Calculated properties

According to DFT-r2SCAN, an O atom (bonded to 1 In and 3 Zn; 3.78 Å from the defect) at an O vacancy holding one H (charge +1; as H on metal; the missing O was bonded to 2 In and 2 Zn; nearest metals Zn at 1.7 Å, In at 2.0 Å, In at 2.6 Å, Zn at 2.8 Å and Zn at 3.0 Å) in In-Ga-Zn oxide (amorphous, 5:1:6 metal atomic ratio) (remark: not checked against measurements; a learned potential made the glass; without the cell's charged background, about 0.2 eV higher per unit of positive charge; with the core hole its sign may differ) has an initial-state O 1s binding-energy shift (relative to its element's mean in the defect-free film) of 0.38 eV and an initial-state O 1s binding-energy shift (relative to the same atom without the defect) of 0.20 eV. At the DFT-r2SCAN level, 3C-SiC (F-43m) with S on 6.25% of the Si sites (3.0×10²¹ cm⁻³) (periodic array of neutral dopants, at the undoped r2SCAN lattice, site symmetry 3m) (remark: not checked against measurements; another form is close in energy, and other methods may prefer it) shows a mean nearest-neighbor distance of S of 1.992 Å, a shortest nearest-neighbor distance of S of 1.808 Å, a longest nearest-neighbor distance of S of 2.543 Å, a displacement of S from the lattice site of 0.55 Å, a mean nearest-neighbor distance of the replaced atom in the undoped host of 1.887 Å and a mean linear lattice strain if the cell were freed of 0.194 %. According to harmonic transition-state theory on RPBE//rev-vdW-DF2, SiF₂I(ads) → SiFI(ads) + F(ads) on Ti₅Si₃(0001) with mixed Si/Ti termination (remark: the program warned about an electronic state; the barrier may be too low, as DFT didn't follow the whole path) has a log10 of the forward rate constant in s⁻¹ (200 °C) of 8.0, a log10 of the forward rate constant in s⁻¹ (300 °C) of 8.8, a log10 of the forward rate constant in s⁻¹ (400 °C) of 9.5 and a log10 of the backward rate constant in s⁻¹ (300 °C, per site at unit coverages) of 2.1. According to r2SCAN ΔSCF, antisite S on the Zn sublattice in sphalerite (ZnS) (charge 0, atom: S with 3 Zn at 2.25 Å, 3.2 Å from the defect) (remark: such values missed their lab check, which had only other elements) has a core-level S 2p binding-energy shift (relative to the perfect crystal) of -0.97 eV, an initial-state part of the S 2p shift (relative to the perfect crystal) of -1.03 eV and a final-state (screening) part of the S 2p shift (relative to the perfect crystal) of 0.06 eV. According to ωB97X-D3(BJ), the encounter complex in the gas-phase protolytic reaction of RuCl₂(CO)₃ with CH₃OH yielding Ru(CH₃O)Cl(CO)₃ and HCl (multiplicity: singlet) has a H-Cl distance (bond that the reaction forms) of 2.34 Å and a H-Cl Mayer bond order (bond that the reaction forms) of 0.08. At the r2SCAN molecular dynamics level, one impact of a neutral 25 eV Ne atom on Si0.5Ge0.5(100)-(2×1), with one Cl on each dimer atom (incident along the normal, aimed at a point 0.1 Å from the highest Si atom, on a line that passes 0.64 Å from Cl 1.9 Å above the top and 0.10 Å from Si at the top, slab at 0 K, depths below the host's highest atom, negative above it) (remark: one trajectory, not a mean) shows a gain in potential energy (at 163.3 fs) of 14.61 eV and a gain in potential energy (at 499.3 fs) of 9.62 eV. At the rev-vdW-DF2 level, HCOO on Ir(111) in the presence of preadsorbed acac (1.9 ligands/nm²) (1.61 nm² cell, acac: acetylacetonate) shows a shortest bond from adsorbate O to surface Ir of 2.12 Å, a longest O-C bond length within the adsorbate of 1.27 Å and a C-H bond length within the adsorbate of 1.11 Å. According to DFT-r2SCAN, C_Si substitution at the coincidence-site-lattice interface between tetragonal MoSi₂(110) and bcc Ta(110) (replacing the most compressed Si, coverage one solute atom per 1.06 nm², 3:7 matching of surface cells, rotation 24.7°, Ta strain 1.4% and -3.1%) (remark: not checked against measurements; an idealized interface, with no sites tried inside the Ta) has a segregation energy from a substitutional site in bulk MoSi2 (negative if bound) of -0.23 eV. According to r2SCAN with HSE06 band edges, Mg on the Al site in Al₈SbAs₇ (space group F4̄3m) (ordered-alloy host, Wyckoff position 16e, coordinated by 3 As and 1 Sb (mean bond length 2.49 Å)) (remark: a further charge may be stable; this method missed its lab check) has a highest stable charge of 0.00 e and a lowest stable charge of -1 e. According to r2SCAN+rVV10, one Nb atom on free-standing monolayer 1H-WSe2 with O in place of one Se of the upper face (at its deepest site) (remark: at its deepest site the atom has taken the place of one W, which it pushed off; a lower state that displaces an atom of the sheet isn't counted) has a shortest Nb-W distance of 2.54 Å. According to ωB97M-V//r2SCAN+rVV10, the reaction Ni* + 2 F* + Si(CH3)3(OCH3)(g) → Ni vacancy + NiF(OCH3)(g) + SiF(CH3)3(g) at a top Ni atom (originally bonded to 5 F) on (110) NiF₂ (1.20 nm² supercell) (remark: r2SCAN+rVV10 missed its lab check on which materials etch) has an overall reaction energy per atom removed of 5.29 eV. At the DD-PBE0 on HSE06 geometries level, S on the O site in B1 MgO (charge +1, spin 1/2, about D2h symmetry, nucleus: Mg with 5 O at 1.95 to 2.14 Å and 1 S at 2.31 Å, 2.31 Å from the atom with the most spin, mean of 2 alike) shows a quadrupole coupling eQVzz/h of ²⁵Mg of -7.26 MHz and a net spin on the atom (in its Voronoi cell) of -0.004 electrons. At the r2SCAN molecular dynamics level, the Ga PKA in InGaAs₂ (CuAu-ordered zinc-blende lattice, recoiling atom coordinated by 4 As, 144-atom supercell at 0 K, launched roughly 3° away from [111] (5° from the nearest bonded neighbour), 0.2 Å impact parameter on the As atom 2.5 Å ahead) (remark: not checked against measurements; from the kinematics of one head-on collision with a free atom) shows a minimum H ion energy to give the threshold recoil (for any lasting damage) of 222 eV, a minimum He ion energy to give the threshold recoil (for any lasting damage) of 60.9 eV, a minimum B ion energy to give the threshold recoil (for any lasting damage) of 26.9 eV, a minimum F ion energy to give the threshold recoil (for any lasting damage) of 18.6 eV, a minimum Ar ion energy to give the threshold recoil (for any lasting damage) of 13.5 eV and a minimum As ion energy to give the threshold recoil (for any lasting damage) of 12.5 eV. According to optB88-vdW//rev-vdW-DF2, Si₂H₆* → 2 SiH₃* over Si-terminated NiSi₂(111) bearing 1.7 PF₃ per nm² (supercell area of 1.15 nm²) (remark: the same calculation in rev-vdW-DF2 missed its lab check on clean surfaces' barriers; an adsorbed state may be short-lived; only an estimate, as no saddle converged) has a reverse activation barrier from the separately adsorbed products of 1.99 eV. According to DFT-r2SCAN, S on Ge's site next to Sn on Ge's site in diamond-cubic Ge (space group Fd-3m) (net spin 1 μB at charge +1 and 0 μB at charge 0) (remark: it has rearranged away from the named sites) has a mass-weighted displacement ΔQ between the charge states (+1/0) of 8.42 amu^½ Å and a largest displacement of an atom between the charge states (+1/0) of 1.15 Å. According to r2SCAN ΔSCF, an Al atom (bonded to 5 O at 1.75 to 1.99 Å; bonded to the added O; 3.8 Å into the amorphous Al2O3 from the electrode's outer plane) at interstitial O (2.0 Å into the amorphous Al2O3 from the electrode's outer plane) in a stack of TaN(001)/a-Al₂O₃/TaN(001) (+4.8 O/nm²) (remark: atoms' shifts narrowly missed their lab check; one small model of the interface; the stack has a lower, rebuilt form; includes a wider rearrangement of the stack; atoms move off their sites; the shift's zero is unsure by a few tenths of an eV; the frozen core made Al's shifts 12% off in test molecules) has a core-level Al 2p binding-energy shift (relative to the mean line 3 to 5.5 Å from the metal in the amorphous Al2O3 without the defect) of -0.77 eV. At the r2SCAN with semicore states level, an O atom (bonded to 1 In and 3 Zn at 1.90 to 2.06 Å) in In-Ga-Zn oxide (amorphous, 2:1:3 metal atomic ratio) (undefected host, quenched structure no. 3) (remark: such values missed their lab check; a learned potential made the glass) shows a quadrupole coupling C_Q of ¹⁷O of 1.70 MHz. At the r2SCAN+rVV10//rev-vdW-DF2 level, CH₂N(ads) → CH₂(ads) + N(ads) on Al-terminated NiAl(100) (remark: the same calculation in rev-vdW-DF2 missed its lab check) shows an activation barrier from the adsorbed reactant of 1.34 eV. At the r2SCAN with semicore states level, an In atom (bonded to 5 O at 2.07 to 2.32 Å) in amorphous InGaO_x (In/Ga = 2/1) (undefected host, quenched structure no. 5) (remark: such values missed their lab check, which had only other elements; a learned potential made the glass) shows a quadrupole coupling C_Q of ¹¹⁵In of 158 MHz. According to r2SCAN ΔSCF, a H interstitial complexed with Ta on the Zr site in m-ZrO₂ (charge 0, atom: Zr with 7 O at 2.05 to 2.31 Å and 1 H at 2.34 Å, 2.3 Å from the defect) (remark: such values missed their lab check, which had only other elements) has a core-level Zr 3d binding-energy shift (relative to the perfect crystal) of 0.03 eV, an initial-state part of the Zr 3d shift (relative to the perfect crystal) of 0.13 eV and a final-state (screening) part of the Zr 3d shift (relative to the perfect crystal) of -0.10 eV. At the DFT-r2SCAN level, an excess argon atom in a-Ta₃₆Si₁₄N₅₀ (averaged over cells, excluding ZPE) (remark: not checked against measurements; the glass itself settled at a site, which makes this unsure; a most stable site has a host atom moved to another place, and a lower one may have been missed; a learned potential made the glass) shows a solution energy at the most stable site (per atom, from Ar gas) of 2.74 eV. At the ωB97X-D3(BJ) level, the reactant complex of the gas-phase reaction MoH2Cp2 + Si(CH3)(OSiH3)3 → MoH2(CH3)Cp + Si(OSiH3)3(cyclo[CHCHCHCHCH]) (singlet; second reactant: a molecular model of a methyl; surface modeled: a low-k organosilicate) shows a Si-C distance (bond that the reaction forms) of 4.27 Å and a Si-C Mayer bond order (bond that the reaction forms) of 0.00. According to rev-vdW-DF2, gaseous Cu(C13H25N2)(C8H18Si2) (C13H25N2 has SMILES CC(=CC(C)=NCC(C)C)[N-]CC(C)C, C8H18Si2 has SMILES C[Si](C)(C)C#C[Si](C)(C)C) (from the crystal with space group P-1, 2 formula units per primitive cell) has a lowest harmonic wavenumber of 7 cm-1. According to PW6B95-D3(BJ)//ωB97X-D3(BJ), the gas-phase silylation reaction Al(CH₃)₂Cl + Si₂Cl₆ → Al(SiCl₃)(CH₃)Cl + SiCl₃CH₃ (remark: not checked against measurements) has an activation enthalpy at 298 K (from separated reactants, singlet path) of 88.4 kJ/mol. At the optB88-vdW on rev-vdW-DF2 geometries level, an ordered monolayer of the phosphonic acid C8H19O3P (R-PO(OH)2 → RPO3H* + ½ H2, R = octyl) on uncoated ZrN(100) substrate (surface density 3.82 molecules per nm², 2 in each cell) (remark: not checked against measurements; noisy by about 0.05 eV) shows a work function of the uncoated surface of 2.70 eV. According to DFT-HSE06, the polar Pca2₁ phase of HfO₂ with 6.25 cat.% Y and 3.12 cat.% W (stress-free, Hf₂₉Y₂WO₆₄ SQS supercell, one configuration) (remark: not checked against measurements) has a lattice constant a of 5.259 Å, a lattice constant b of 5.049 Å and a lattice constant c of 5.076 Å. According to DD-PBE0 on HSE06 geometries, Y on the Al site complexed with La on the Al site in α-Al₂O₃ (space group R3̄c) (charge +1, spin 1/2, about C1 symmetry, nucleus: O with 3 Al at 1.87 to 1.97 Å, 1 O at 2.12 Å and 1 Y at 2.51 Å, with the most spin) has an isotropic ¹⁷O hyperfine coupling a of -68.8 MHz, an axial ¹⁷O hyperfine coupling b (A∥ = a + 2b) of -81.5 MHz, a quadrupole coupling eQVzz/h of ¹⁷O of -7.85 MHz and a net spin on the atom (in its Voronoi cell) of 0.494 electrons. According to PBEsol with spin–orbit coupling + Landauer transport, Ag at the Σ5 (310)[001] symmetric tilt grain boundary in bcc W (substituting for W, 6.3 solute atoms per nm²) (remark: the same calculation in r2SCAN missed its lab check on pure metals' clean boundaries; the solute changed the boundary's structure; may not be converged) has a specific resistance added to the clean boundary's of 0.93 fΩ m², a specific resistance of 2.17 fΩ m², a mean electron reflection probability of 63.7 % and a Landauer conductance per area of 0.2932 ×10¹⁵ S/m². At the transition-state theory on HSE06-D3(BJ)//r2SCAN+rVV10 with a CCSD(T) cluster correction level, the reaction H(g) + F* → HF(g) (abstraction by a radical) at a surface Si atom on F-terminated Si(111) (1.15 nm² supercell) (remark: r2SCAN+rVV10 missed its lab check on barriers) shows a log10 of the rate of crossing the barrier in s⁻¹ (from the gas at 1 Torr, per free site, 400 °C) of -2.2, a log10 of the rate of crossing the barrier in s⁻¹ (from the gas at 1 Torr, per free site, 600 °C) of 0.0, a log10 of the rate of crossing the barrier in s⁻¹ (from the gas at 1 Torr, per free site, 800 °C) of 1.3 and a log10 of the rate of crossing the barrier in s⁻¹ (from the gas at 1 Torr, per free site, 1000 °C) of 2.3. According to r2SCAN+rVV10, the 180-degree domain wall on (112̄0) in R3c-phase LiNbO₃ (the Y wall) (remark: not checked against measurements) has a wall energy of 173.5 mJ/m², a barrier for the whole wall to move one step of 41.7 mJ/m², a field that removes the barrier for the whole wall to move at 0 K of 4.3 MV/cm, a change in polarization across the wall of 165.4 μC/cm², an expansion across the wall of -2 pm and a largest Bloch-like polar displacement in the wall of 0.03 Å. At the r2SCAN+rVV10 level, a C atom (in C12H9Co2O6; bonded to O and Co, and to Ru of the surface) of reacted dicobalt hexacarbonyl tert-butylacetylene (split into C12H9Co2O6 (on O and Ru) and H (on Ru)) on Ru(0001), with a quarter layer of O in hcp hollows (2×2) (coverage 0.57 per nm²) (remark: other products may be lower) shows a bond length C-O of 1.18 Å, a bond length C-Co of 1.84 Å, a bond length C-Ru (to the surface) of 2.04 Å and a height above the adsorbate-free surface's top heavy atom of 0.8 Å. At the r2SCAN+rVV10 level, the band of the O-H stretch of weakly hydrogen-bonded OH bonded to Si (one mode per cell) at the reacting site before the step O-Ru(EtCp)* + N2H4 → O-Ru(NHNH2)* + EtCpH (earlier: Ru(EtCp)(dmpd) binds at O-H and loses dmpd as Hdmpd; dmpd = 2,4-dimethylpentadienyl) on SiO₂(101) (α-cristobalite, 4.9 single silanols/nm²) (1.6 nm² surface cell) (remark: not checked against measurements) shows an infrared intensity (per cell, field normal to the surface) of 10 km/mol.